First-principles data

Q: What does DD-PBE0 on HSE06 geometries give for an Ir_i center in quartz (SiO2) (#154) (defect charge +2, electron spin 1/2, point symmetry ~C1)?
A: The net spin on all the Ir atoms is 0.87 electrons, the net spin on all the O atoms is 0.12 electrons and the net spin on all the Si atoms is 0.00 electrons.

Q: What does r²SCAN on HSE06 geometries give for Ir on Zn's site in wurtzite ZnO (P63mc) (charge +1, spin 1, about Cs symmetry)?
A: The net spin on all the Ir atoms is 1.35 electrons, the net spin on all the O atoms is 0.56 electrons and the net spin on all the Zn atoms is 0.08 electrons.